Computed values

When La₇Zn₃ (C2/m) is calculated with r2SCAN, the L* value is 87, the CIE 1976 a* coordinate is -2, the b* coordinate in CIELAB colour space is 2 and the CIELAB chroma C* is 2.